YGe2TaO8 [I-4], neutral Ta-on-Ge antisite (site 1 of 2), 24-atom cell, from the pure elements / vdW-DF2 (remark: doubtful: it includes the strain energy of another functional's geometry) / formation energy: -2.72 eV
LaInO [P4/nmm], neutral H interstitial, 24-atom cell / r2SCAN / average DOS within approximately ±0.4 eV of the Fermi level: 0.365 states/eV per atom
Zr4InGe [P4/mcc], neutral In antisite on the Zr site, 24-atom cell, from the pure elements / PET-MAD-S 1.6 (machine-learned potential) / formation energy: 0.86 eV
CsRbNb2N4 [F-43m] / BEEF-vdW / bulk modulus B: 94 GPa
V3CoNi2 [P4/mmm], (110) slab, 7.1 Å film / r2SCAN / γ_surf: 2.95 J m-2
CsCrTe2 [R-3m], (11-20) slab, 8.3 Å film / HSE06 / VBM depth below vacuum: 3.76 eV
Mg3Y3AuCu2 [P-62m], (10-10) slab, 19.2 Å film / rev-vdW-DF2 / vacuum work function: 3.21 eV
Hf4NiGe4 [C2/m], Hf-site W (14-fold site), 1 in 12 / r²SCAN+rVV10+SOC (remark: doubtful: it includes the strain energy of another functional's geometry) / substitutional energy: 2.43 eV